orthorhombic AuScO (Pbam) by r²SCAN -> density 9.50 g/cm³, energy above competing phases 88 meV/atom, cohesive energy 5.79 eV/atom, states at Fermi level 0.14 per eV per atom